Simulation summary

crystal, space group, functional, result
Li2CdSiTe4, I-42m, DFT-HSE06, theoretical VBM–CBM gap 2.1 eV
MgZr, Pm-3m, DFT-r2SCAN, magnetic moment per atom 0.0 Bohr magnetons per atom